Computed values

Crystal; Method; Remark; Metal gate effective work function [eV]
crystalline NbRu gate electrode on a-HfO2; DFT (r2SCAN); "a learned potential made the glass; this method failed its lab check"; 3.981
AlSi gate electrode on a-ZrO2; DFT (r2SCAN); "a learned potential made the glass; this method failed a lab check: effective work function on HfO₂"; 3.673